DFT results

tetragonal Ba2AgAu3Al4 in P-4m2 | r2SCAN | volume-specific absorption cross-section σ_abs/V of a small sphere in H₂O (400–700 nm): 25 μm²/μm³ | volume-specific absorption cross-section σ_abs/V of a small sphere in H₂O (700–1350 nm): 4.9 μm²/μm³